Simulation summary

We ran DFT (PBEsol) on Na₂ScInCl₆ (sodium scandium indium chloride) [R3, rhombohedral] and found that its hole eff. mass (directional harmonic avg.) is 2.127 m0, its isotropic shear modulus μ (Hill approximation) is 6.95 GPa, its modulus of elasticity (Hill average) is 18.71 GPa, its single-crystal elastic constant C11 is 29.63 GPa and its single-crystal elastic constant C12 is 16.92 GPa.

We ran MN15-L on ScInN₂ (scandium indium nitride) [P3m1, trigonal] (remark: doubtful) and found that its hole eff. mass (directional harmonic avg.) is 0.455 m0.

We ran r2SCAN meta-GGA on CsAuCdTe₂ (cesium gold cadmium telluride) [Cmme, orthorhombic] and found that its hole eff. mass (directional harmonic avg.) is 0.620 m0.

We ran DFT (PBEsol) on KC₂S₂ [I4/mmm, tetragonal] and found that its hole eff. mass (directional harmonic avg.) is 1.020 m0, its isotropic shear modulus μ (Hill approximation) is 5.74 GPa, its modulus of elasticity (Hill average) is 14.55 GPa, its Poisson's ratio νH in the Hill approximation is 0.267 and its polycrystalline longitudinal elastic wave velocity vl is 3.206 km/s.

When MgLuNO [P4/mmm, tetragonal] is calculated with r2SCAN meta-GGA, the hole eff. mass (directional harmonic avg.) is 0.304 m0.

We ran r2SCAN meta-GGA on MgCd₂WN₄ (magnesium cadmium tungsten nitride) [I4̄2m, tetragonal] and found that its hole eff. mass (directional harmonic avg.) is 2.409 m0.

We ran MVS on Ca₂SnS₃ (calcium tin sulfide) [P3̄m1, trigonal] and found that its hole eff. mass (directional harmonic avg.) is 0.538 m0.

When LaBr₂Cl [Cmcm, orthorhombic] is calculated with DFT-LDA, the hole eff. mass (directional harmonic avg.) is 0.704 m0 and the highest Gamma-point phonon wavenumber of the calculated cell is 223.4 cm^-1.

We ran r2SCAN meta-GGA on AuAlSe₂ (gold aluminum selenide) [R3̄m, rhombohedral] and found that its hole eff. mass (directional harmonic avg.) is 0.506 m0.

When YAgS2 [P-421m] is calculated with r²SCAN+D3(BJ), the hole eff. mass (directional harmonic avg.) is 0.658 m0.

We ran DFT (PBEsol) on BaSiClF5 [I4mm] (remark: doubtful) and found that its hole eff. mass (directional harmonic avg.) is 4.646 m0.

We ran TASK on ScAsSe₃ [P2₁/m, monoclinic] and found that its hole eff. mass (directional harmonic avg.) is 0.362 m0.

We ran r2SCAN meta-GGA on Au₃TaSSe₃ [R3m, rhombohedral] and found that its hole eff. mass (directional harmonic avg.) is 0.452 m0.

We ran DFT (PBEsol) on Cs₄RbCuO₂Se [P4/mmm, tetragonal] (remark: doubtful) and found that its hole eff. mass (directional harmonic avg.) is 2.089 m0.

We ran vdW-DF-cx on CaZnO₂ (calcium zinc oxide) [P3₁21, trigonal] (remark: doubtful) and found that its hole eff. mass (directional harmonic avg.) is 3.528 m0.

We ran OFR2 on CsRbNa2Se2 [P4mm] and found that its hole eff. mass (directional harmonic avg.) is 1.135 m0.

When BeCa₂O₃ (beryllium calcium oxide) [Imm2, orthorhombic] is calculated with r²SCAN+D3(BJ)-ATM, the hole eff. mass (directional harmonic avg.) is 5.176 m0.

When HfTi₂C₃ (hafnium titanium carbide) [P3m1, trigonal] is calculated with MS0 (remark: doubtful), the hole eff. mass (directional harmonic avg.) is 0.873 m0.

When As₄SOSe₄ [Cm, monoclinic] is calculated with DFT-LDA (remark: doubtful), the hole eff. mass (directional harmonic avg.) is 0.211 m0.

We ran r2SCAN meta-GGA on ScAgS2 [P-421m] and found that its hole eff. mass (directional harmonic avg.) is 0.595 m0, its isotropic shear modulus μ (Hill approximation) is 35.72 GPa, its modulus of elasticity (Hill average) is 92.63 GPa, its single-crystal elastic constant C11 is 115.7 GPa and its single-crystal elastic constant C12 is 48.76 GPa.

When K₂NaLiS₂ (potassium sodium lithium sulfide) [P4̄m2, tetragonal] is calculated with r2SCAN meta-GGA (remark: doubtful), the hole eff. mass (directional harmonic avg.) is 1.441 m0.

We ran r2SCAN meta-GGA on Pb₃ZnSTe₂Se [Pm, monoclinic] (remark: doubtful) and found that its hole eff. mass (directional harmonic avg.) is 0.294 m0.

We ran r²SCAN+D3(BJ) on MgCu₂SiS₂TeSe [P1, triclinic] (remark: doubtful) and found that its hole eff. mass (directional harmonic avg.) is 0.612 m0.

When Ba2RhVO6 [Fm-3m] is calculated with r2SCAN meta-GGA (remark: doubtful), the hole eff. mass (directional harmonic avg.) is 2.192 m0.

We ran DFT (PBEsol) on SrZrAs₂O₈ [C2/m, monoclinic] (remark: doubtful) and found that its hole eff. mass (directional harmonic avg.) is 4.244 m0.

When Sc₂H₂ClBr₃ [P3m1, trigonal] is calculated with rVV10, the hole eff. mass (directional harmonic avg.) is 1.753 m0, the isotropic shear modulus μ (Hill approximation) is 18.91 GPa, the modulus of elasticity (Hill average) is 48.18 GPa, the single-crystal elastic constant C11 is 112.7 GPa and the single-crystal elastic constant C12 is 33.88 GPa.

We ran MVS on NaAlS2 [C2/c] and found that its hole eff. mass (directional harmonic avg.) is 1.890 m0.

We ran LDA (VWN) on ScPdAs (scandium palladium arsenide) [F4̄3m, cubic] and found that its hole eff. mass (directional harmonic avg.) is 0.182 m0.

We ran DFT (PBEsol) on YScInGaN4 [Pm] and found that its hole eff. mass (directional harmonic avg.) is 1.200 m0, its isotropic shear modulus μ (Hill approximation) is 38.36 GPa, its modulus of elasticity (Hill average) is 105.2 GPa, its highest Gamma-point phonon wavenumber of the calculated cell is 625.7 cm^-1, its ΔH_mix relative to Sc₂InGaN₄ (Amm2) and Y₂InGaN₄ (Amm2) is 12.69 meV/atom and its Poisson's ratio νH in the Hill approximation is 0.371.

We ran DFT (PBEsol) on Sr₃Mn₂O₈ (strontium manganese oxide) [R3̄m, rhombohedral] and found that its hole eff. mass (directional harmonic avg.) is 2.090 m0, its isotropic shear modulus μ (Hill approximation) is 38.11 GPa, its modulus of elasticity (Hill average) is 100.2 GPa, its single-crystal elastic constant C11 is 126.6 GPa, its single-crystal elastic constant C12 is 58.05 GPa and its single-crystal elastic constant C13 is 66.28 GPa.

When KRhSe₂ (potassium rhodium selenide) [R3m, rhombohedral] is calculated with r2SCAN meta-GGA, the hole eff. mass (directional harmonic avg.) is 1.420 m0.

When MgPO3 [R-3] is calculated with TASK, the hole eff. mass (directional harmonic avg.) is 2.752 m0.